Σ = 57 (774)/[1-10] symmetrical tilt boundary in BCC tungsten | PBEsol (remark: the same calculation in r2SCAN missed its lab check) | grain boundary energy 2.799 J/m2
Σ3 [1-10] (77-8)/(-1-14) asymmetrical tilt grain boundary in bcc tantalum | r²SCAN (remark: this method missed its lab check) | grain boundary energy 0.532 J/m2 | interface excess volume per area 0.05 Å
the (101) twin boundary in β-Ga2O3 | r²SCAN (remark: not checked against measurements) | grain boundary energy 0.274 J/m2 | grain-boundary free volume per unit area 0.02 Å
the Σ7 (321)[-111] symmetric tilt grain boundary in rock-salt HfN | PBEsol (remark: not checked against measurements) | grain boundary energy 2.352 J/m2